Calculated properties

## scheelite-type BiAsO₄
r²SCAN + SOC results
valence spin splitting: 0.00 meV
valence spin splitting coefficient α: 0.00 eV Å
conduction spin splitting: 0.00 meV
conduction spin splitting coefficient α: 0.00 eV Å

## LiSn₂SbTe₄ [P2/m, no. 10]
r²SCAN+rVV10 results
reflectance (450 nm): 57 %
reflectance (550 nm): 64 %
reflectance (633 nm): 66 %
reflectance (650 nm): 66 %

## Li4P2O8·4H2O [P21/c]
r2SCAN meta-GGA results
energy of formation: -1.70 eV/atom

## Sr3AlN3 [P21/c]
r2SCAN meta-GGA results
electron density of states mass: 0.30 m_e
effective density of conduction states at 300 K: 4.2e+18 per cm³
distance to the next conduction band: 0.38 eV
hole mass: 3.1 m_e
hole density of states mass: 5.5 m_e
effective density of valence states at 300 K: 3.3e+20 per cm³

## Cd5Te4Se [P3m1]
r²SCAN+rVV10 results
bulk over shear modulus: 3.35
longitudinal sound speed: 3.28 km/s
transverse sound speed: 1.51 km/s
mean sound speed: 1.71 km/s
Debye temperature: 158 K
minimum lattice thermal conductivity: 0.34 W/(m K)

## C22H24CuN14O6 [P-1]
r²SCAN+rVV10 results
electrons per atom (filled shells, N 2p): 3.3
band centre from the valence band top (filled shells, N 2p): -4.64 eV
electrons per atom (filled shells, H 1s): 0.6
band centre from the valence band top (filled shells, H 1s): -6.08 eV

## Sc₈RuAg₂ [C2/m, no. 12]
r2SCAN meta-GGA results
unscreened plasma energy of free electrons: 1.13 eV
least unscreened plasma energy over polarisations: 0.97 eV
lowest plasmon: 12.30 eV
sunlight absorbed by an opaque piece: 47 %
daylight through a 10 nm film: 28 %
width of hyperbolic range: 0.00 eV

## Cs₂NaUBr₆ [Fm3̄m, no. 225]
r²SCAN+U shifted to the HSE06 gap results
onset of direct absorption at 10 per μm: 3.10 eV
direct absorption at 589 nm: 0.00 per μm
efficiency of an ideal solar cell 0.5 μm thick by direct absorption: 4.0 %

## Mg₂HgCdS₄ [I4̄2m, no. 121]
r2SCAN meta-GGA results
elastic constant (C11): 74.3 GPa
elastic constant (C12): 53.2 GPa
elastic constant (C13): 52.5 GPa
elastic constant (C33): 69.9 GPa
elastic constant (C44): 26.9 GPa
elastic constant (C66): 27.3 GPa

## Ca₂MnTaO₆ [P2₁/c, no. 14]
r²SCAN+U results
largest spin moment within a sphere: 3.31 μB
best other order less best altermagnet: -2.4 meV per magnetic atom

## Rb₃Fe₂Se₄ [Pnma, no. 62]
r²SCAN+rVV10 shifted to the HSE06 gap results
theoretical onset above band gap: 0.12 eV
onset of direct absorption at 10 per μm: 2.67 eV
direct absorption at 589 nm: 0.00 per μm
efficiency of an ideal solar cell 0.5 μm thick by direct absorption: 11.7 %

## Ca2NiOsO6 [P21/c]
r²SCAN+U results
nearest neighbours (Os–O): 1.91 Å
nearest neighbours (Ni–O): 2.04 Å
nearest neighbours (Ca–O): 2.31 Å

## NiPt6In [P4/mmm]
r2SCAN meta-GGA results
nearest neighbours (Ni–Pt): 2.72 Å
nearest neighbours (Pt–Pt): 2.72 Å
nearest neighbours (Pt–In): 2.79 Å

## KLiMgO₂ [C2/m, no. 12]
r2SCAN meta-GGA results
mean Bader charge (K): 0.80 e
mean Bader charge (Li): 0.87 e
mean Bader charge (Mg): 1.70 e
mean Bader charge (O): -1.69 e

## Ca₄RhAu₃ [R3̄m, no. 166]
r2SCAN meta-GGA results
reflectance (450 nm): 61 %
reflectance (550 nm): 70 %
reflectance (633 nm): 72 %
reflectance (650 nm): 71 %

## BaMn₂F₆ [P3̄1m, no. 162]
r²SCAN+U results
site moments (Mn): 4.27 μB
site moments (F): 0.06 μB

## Y2Sc2O [P4/mmm]
r2SCAN meta-GGA results
reflectance (450 nm): 47 %
reflectance (550 nm): 49 %
reflectance (633 nm): 45 %
reflectance (650 nm): 47 %

## Ti₃PdZn₆ [P2₁/m, no. 11]
r2SCAN meta-GGA results
states at the Fermi level per eV per atom of its element (Ti 3d): 1.07
states at the Fermi level per eV per atom of its element (Pd 4d): 0.21
states at the Fermi level per eV per atom of its element (Zn 3d): 0.014

## Y₃BiSe₂ [P3̄m1, no. 164]
r²SCAN+rVV10 results
absorption of a small sphere in water (400 to 700 nm): 21 μm²/μm³
absorption of a small sphere in water (700 to 1350 nm): 14 μm²/μm³

## La₂Ag₃Zn₄In [P4̄m2, no. 115]
r2SCAN meta-GGA results
elastic constant (C11): 91.9 GPa
elastic constant (C12): 60.0 GPa
elastic constant (C13): 69.5 GPa
elastic constant (C33): 89.2 GPa
elastic constant (C44): 24.2 GPa
elastic constant (C66): 7.1 GPa

## C₃₄H₂₈N₆O₂ [P1̄, no. 2]
r²SCAN+rVV10 results
electron mass (at 8° from a): 3.0 m_e
electron mass (at 10° from [01−1]): 7.7 m_e
electron mass (at 15° from [011]): 24 m_e

## SrGaAl [P6̄m2, no. 187]
r2SCAN meta-GGA results
plasma frequency: 3.74 eV
rms Fermi velocity: 5.79 ×10⁵ m/s
resistivity times mean free path: 21.5 ×10⁻¹⁶ Ω m²
lowest plasma frequency: 2.67 eV
highest plasma frequency: 4.18 eV
resistivity times mean free path along best axis: 17.6 ×10⁻¹⁶ Ω m²

## Zn₃CoO₄ [Pmn2₁, no. 31]
r²SCAN+U results
energy of formation: -1.59 eV/atom

## K₂PtIn₂O₆ [C2/m, no. 12]
r2SCAN meta-GGA results
electron density of states mass: 0.44 m_e
effective density of conduction states at 300 K: 7.4e+18 per cm³
distance to the next conduction band: 0.54 eV
hole mass: 3.5 m_e
hole density of states mass: 4.7 m_e
effective density of valence states at 300 K: 2.6e+20 per cm³

## AgIn(BF4)2 [P-3]
r2SCAN meta-GGA results
mean electron mass: 0.78 m_e

## YMg₅Ag [Cmcm, no. 63]
r2SCAN meta-GGA results
states at the Fermi level: 0.40 per eV per atom

## Pd₄Au₃Sb [I4/mmm, no. 139]
r2SCAN meta-GGA results
permittivity at 633 nm (ε1): -5.0
permittivity at 633 nm (ε2): 18

## BaLa₃Mg₄ [Pmmm, no. 47]
r2SCAN meta-GGA results
resistivity times mean free path along worst axis: 31.2 ×10⁻¹⁶ Ω m²

## ordered Hf₂Te₂.₅S₀.₅ [C2/m, no. 12]
r²SCAN+rVV10 results
electrons per atom (filled shells, S 3p): 4.3
band centre from the Fermi level (filled shells, S 3p): -6.85 eV

## Cs₂LiScAt₆ [Fm3̄m, no. 225]
r²SCAN+rVV10 results
mean Bader charge (Cs): 0.83 e
mean Bader charge (Li): 0.90 e
mean Bader charge (Sc): 1.74 e
mean Bader charge (At): -0.72 e

## ordered Ta₀.₅Nb₀.₅O₂ [I4₁md, no. 109]
HSE06 hybrid DFT results
theoretical least direct gap: 1.41 eV
theoretical band gap with spin-orbit coupling: 1.06 eV
theoretical least direct gap with spin-orbit coupling: 1.40 eV

## TaVGaC [P63mc]
r2SCAN meta-GGA results
field gradient Vzz (Ta): 12.9 ×10²¹ V/m²
field gradient's asymmetry (Ta): 0.00
quadrupole coupling size (Ta): 989 MHz
highest NQR line (Ta): 212 MHz
field gradient Vzz (V): 0.39 ×10²¹ V/m²
field gradient's asymmetry (V): 0.00